gaseous TaI2, name: tantalum diiodide by r2SCAN-D4//ωB97X-D3(BJ) (remark: not checked against measurements; a ground state's spin is unsure; probably a little low, as the bonds to iodine come out too short) -> VEA 1.45 eV, anion vertical electron detachment energy (VEDE) 1.55 eV
the reaction CH3C(C)CHC(CH)CH3* + O* → CH3C(C)CHC(C)CH3* + OH* on Ru(0001) by rev-vdW-DF2 (remark: this method missed its lab check) -> transition-state energy relative to the separately adsorbed reactants 1.40 eV
amorphous Al₂O₃ with 7.2 OH/nm², reaction [C2H3O2]* + MoCl5 → Cl* + [C2H3O2]MoCl4* at a full inhibitor layer of acetic acid (bound by AcOH + OH* → C2H3O2* + H2O; 5.4 per nm²), lateral cell area 1.11 nm², under 10 Pa of gas by transition-state theory on rev-vdW-DF2//r2SCAN+rVV10 (remark: not checked against measurements; an unconfirmed saddle; one patch of a glass that a learned potential made; other bonds change too; the product can fall back, so it assumes a further step that takes 1 s; the reference layer relaxed to a lower form; the slab has a lower form; with estimated vibrations) -> log10(net TOF / s⁻¹) at 250 °C, without competing reactions -16.5, log10(net TOF / s⁻¹) at 400 °C, without competing reactions -16.3, log10(net TOF / s⁻¹) at 550 °C, without competing reactions -16.2
clean NiAl(110), F atom (bonded to 2 Al of the surface) of reacted ClF3 (split into Cl (on Al and Ni) and 3 × F (on Al)), areal coverage of 1.08 per square nanometer by r2SCAN on r2SCAN+rVV10 geometries (remark: other products may be lower) -> net Bader charge of the fluorine atom in the ground state -0.93 e, Q_Bader of F (final state, incl. core-hole charge) -0.14 e, extra electrons in the adsorbate's Bader volumes with the core hole relative to the ground state (overestimate of charge transfer) 0.28
reaction Ti(C6H6)* → Ti* + C6H6* on Si-terminated TiSi(210) (axes b < c < a) by harmonic transition-state theory on rev-vdW-DF2 (remark: this method missed its lab check on barriers; no saddle was found on the path) -> base-10 logarithm of the forward reaction rate constant in s⁻¹ at 200 °C -4.4, base-10 logarithm of the forward reaction rate constant in s⁻¹ at 300 °C -1.0, base-10 logarithm of the forward reaction rate constant in s⁻¹ at 400 °C 1.5, log10 of the reverse rate coefficient in s⁻¹ per surface site at 300 °C, for unit coverages of the reacting species 13.0
amorphous GaZnO_x (Ga/Zn = 2/1), O atom (neighbours Ga at 1.85 Å (which has 5 O), Ga at 1.90 Å (4 O), Ga at 1.93 Å (3 O); 3.27 Å from the defect) at an O vacancy (charge +1; the missing O was bonded to 3 Ga; nearest metals Ga at 1.7 Å, Ga at 2.4 Å, Zn at 3.3 Å, Zn at 3.4 Å and Ga at 3.5 Å) by HSE06 on r2SCAN geometries (remark: not checked against measurements; a learned potential made the glass; this form is never the stable one in HSE06) -> one-third of the trace of the ¹⁷O hyperfine tensor -65.5 MHz, principal value of A(¹⁷O) with the smallest magnitude -54.8 MHz, intermediate-magnitude principal value of the ¹⁷O hyperfine tensor -54.9 MHz, ¹⁷O hyperfine principal value (largest in magnitude) -86.7 MHz
aluminum on the iridium sublattice at the asymmetric Σ75 boundary between (3 4̄ 0) and (2 1̄1 10) grains of CsCl-type IrAl misoriented by 52.2°, most stable configuration found, antisite areal density 5.95 nm⁻² by LAK + Landauer transport (remark: the same calculation in r2SCAN missed its lab check on pure metals' clean boundaries; a lower structure may exist; may not be converged) -> specific resistance (resistance × area) 18.0 fΩ m², average electron reflection coefficient 83.5 %, conductance per area from the Landauer formula 0.04640 ×10¹⁵ S/m²
clean RuAl(110), surface Al atom (bonded to 6 Ru and 3 Al, and to Cl of the adsorbate; level with the adsorbate-free surface's top heavy atom) beside reacted HCl (split into Cl (on Al and Ru) and H (on Ru)), areal coverage of 1.00 per square nanometer by PBEsol ΔSCF on r2SCAN+rVV10 geometries (remark: its lab check passed, but had no case like this; its calibration, in a metal, may not carry over; other products may be lower) -> Al 2p3/2 XPS peak position on a Fermi-referenced binding-energy scale calibrated with one measured line 72.33 eV
gas-phase reaction Si(nPr)(OMe)3 + HF → SiF(OMe)3 + C3H8 by ωB97M(2)//PBE0-D3(BJ) -> heat of reaction at 298 K (ΔH, negative if exothermic) -150.4 kJ mol⁻¹
CO* → C* + O* on the Si-terminated (110) surface of Mo₅Si₃ by harmonic transition-state theory on r2SCAN+rVV10//rev-vdW-DF2 (remark: the same calculation in rev-vdW-DF2 missed its lab check on barriers; the surface itself rearranges; a much lower path may exist) -> base-10 logarithm of the forward reaction rate constant in s⁻¹ at 200 °C -9.9, base-10 logarithm of the forward reaction rate constant in s⁻¹ at 300 °C -6.1, base-10 logarithm of the forward reaction rate constant in s⁻¹ at 400 °C -3.5, log10 of the reverse rate coefficient in s⁻¹ per surface site at 300 °C, for unit coverages of the reacting species -7.6, log₁₀ of the surface reaction probability per collision from the gas phase at 300 °C -7.3
face-centered cubic Rh, Ta_Rh-v_Rh pair, at the energy minimum of the migration path by RPBE (remark: a rival form or path lies close; the same calculation in PBEsol missed its lab check) -> minimum principal component of the elastic dipole tensor (positive = expansive) -3.6 eV, middle principal value of the elastic dipole tensor P_ij (positive = expands the crystal) -1.8 eV, highest principal component of the elastic dipole tensor, P_max (positive for expansion of the host) -1.6 eV
amorphous 3:1:1 indium-gallium-zinc oxide, O atom (neighbours Ga at 1.98 Å (which has 5 O), Zn at 1.99 Å (4 O), In at 2.08 Å (5 O), In at 2.20 Å (6 O)), pristine, quenched model 1, 1 eV broadening, energies calibrated against the measured ZnO peak by r2SCAN with half a core hole (remark: such values missed their lab check; a learned potential made the glass) -> oxygen K-edge photoabsorption onset (defined by σ reaching 0.25 Mb) 531.97 eV, O K-edge XAS intensity-weighted average energy (IWAE, 528–548 eV) 539.13 eV, oxygen K-edge absorption peak energy (1st of 3 peaks) 535.6 eV, energy of the 2nd of 3 maxima in the oxygen K-edge X-ray absorption spectrum 540.1 eV, O K-edge absorption peak energy (3rd of 3 peaks) 545.9 eV
Pt₅AgSi (space group P4/mmm, #123), at the r2SCAN equilibrium geometry by DFT-HSE06 -> product of bulk resistivity and electron mean free path for current along a, with constant mean free path 8.95 ×10⁻¹⁶ Ω m², product of bulk resistivity and electron mean free path for current along c, with constant mean free path 8.49 ×10⁻¹⁶ Ω m², ratio λ/⟨σ⟩ of mean free path to direction-averaged conductivity (constant λ) 8.79 ×10⁻¹⁶ Ω m²
gaseous SiFCl, name: chlorofluorosilylene by ωB97M-V//ωB97X-D3(BJ) (remark: not checked against measurements) -> VEA 0.42 eV, anion vertical electron detachment energy (VEDE) 0.87 eV
gas-phase ion-pair formation e⁻ + BMe(OtBu) → B(OtBu)⁺ (as loosely held pieces) + CH3⁻ + e⁻ by CCSD(T)//ωB97X-D3(BJ) (remark: not checked against measurements) -> 0 K thermochemical limit for the reaction 10.48 eV
an O vacancy near the interface of amorphous ZrO2 on amorphous Al2O3, 0.1 Å into the amorphous Al2O3 from interface 1, total charge +2, reaction: H in the O vacancy + H on a nearby anion → the vacancy + H2 by HISS + transition-state theory with a kT/h prefactor (remark: one path at one site in one model; not checked against measurements) -> decadic logarithm of the forward rate constant in 1/s, corrected for zero-point energy, at 125 °C -3.1, decadic logarithm of the forward rate constant in 1/s, corrected for zero-point energy, at 400 °C 3.7, log10(k_rev/s⁻¹) with zero-point energy correction at 125 °C 7.5, log10(k_rev/s⁻¹) with zero-point energy correction at 400 °C 10.0